First-principles data

| formula | system | functional | remark | net Bader charge on the adsorbate [e] | work function change on adsorption [eV] | highest harmonic wavenumber of the adsorbate [cm-1] |
|---|---|---|---|---|---|---|
| HCO(ads) on Rh(211) precovered with cyclopentadienyl (Cp) groups at 1.7 per nm² | surface cell area 1.78 nm² | rev-vdW-DF2 | the search may have missed a lower arrangement of the layer | -0.32 | -0.01 | 2821 |